DFT results

InNbTe2O8 (Pca21, No. 29), neutral V_In center, in the indium-rich limit by r²SCAN -> unrelaxed formation energy 10.26 eV, change of net moment 1 μB
Hf3P2 (Pnma, No. 62), neutral V_P center, 4c position, (x, y, z) = (0.47, 0.25, 0.82), phosphorus-rich environment by r²SCAN -> unrelaxed formation energy 4.79 eV
Cu3Ni (Pm-3m, No. 221), neutral V_Ni center, in the nickel-rich limit by r²SCAN -> unrelaxed formation energy 1.06 eV, change of net moment 0.0 μB
Cu2La2O5 (Pbam, No. 55), neutral V_Cu center, in the copper-rich limit by r²SCAN -> unrelaxed formation energy 2.88 eV, change of net moment 1 μB